First-principles data

r2SCAN predicts that InAl3N4 (Amm2) (+3% biaxial strain in the (001) plane, other dimensions held) has a mean nearest-neighbour distance of 1.954 angstrom, a shortest N–X distance (X in the first shell) of 1.887 angstrom and a largest N–ligand distance in the first coordination shell of 2.152 angstrom.